DFT-HSE06 run on BeGa2SiAs4 (space group I-4) finished: cell volume per atom = 21 Å3/atom
r2SCAN+U run on CuMn2AlO6 (space group P1) finished: maximum magnetic moment on an individual atom = 3.27 μB, μ0M = 0.24 T, energy change from FM to the most stable non-FM ordering = -27 meV per magnetic atom